Simulation summary

## hcp Zn (P63/mmc), -1% uniaxial strain parallel to [0001]
DFT-PBE results
density of states N(E) averaged over approximately E_F ± 0.2 eV: 0.196 states/eV per atom
average Fermi velocity: 14.54 10⁵ m/s
E_strain: 0.877 meV per atom
applied uniaxial stress (σ > 0 for tension): -1.191 GPa